Formula & Symmetry & System & Method & Remark & Result \\
\hline
cubic Sc₂Ni₆B & Fm3̄m, no. 225 & Ga dopant on a B site (Ga_B), 1 in 4 & r2SCAN meta-GGA & - & length of lattice vector a 7.602 Å; mean dopant–neighbour distance over the 6 closest atoms 2.277 Å; volumetric strain based on volume per atom 3.733 % \\
monoclinic LaNiAl & P2₁/c, no. 14 & Sn dopant on an Al site (Sn_Al), 1 in 8 & MS-B86bl & doubtful: it includes the strain energy of another functional's geometry & substitutional energy -0.50 eV \\
hexagonal Ta₂Mo₅C₃N₄ & P6̄m2, no. 187 & - & r²SCAN+SOC & - & electronic density of states near the Fermi level (within about 0.4 eV) 0.408 states/eV per atom \\
hexagonal Sc₆Sb₂P & P6̄2m, no. 189 & - & r²SCAN+D3(BJ)-ATM & - & electronic density of states near the Fermi level (within about 0.4 eV) 1.049 states/eV per atom \\
hexagonal La₂PtPdP₂ & P6̄m2, no. 187 & neutral interstitial Ar (Arᵢ), 24-atom cell & SOGGA & - & electronic density of states near the Fermi level (within about 0.4 eV) 0.350 states/eV per atom \\
orthorhombic In₂AlSb₃ & Pmmn, no. 59 & (100) surface, 5.0 Å film & DFT (PBEsol) & doubtful & vacuum work function 4.43 eV \\
tetragonal CaInAs & P4/nmm, no. 129 & - & PET-OMAD-S (machine-learned potential) & - & wavenumber of the lowest-lying optical phonon at the Brillouin zone centre (negative if imaginary) 40.87 cm-1 \\
cubic TiPdPb & F4̄3m, no. 216 & neutral Pb on the Pd site (Pb_Pd), 24-atom cell, from the pure elements & r2SCAN meta-GGA & - & formation enthalpy 4.23 eV \\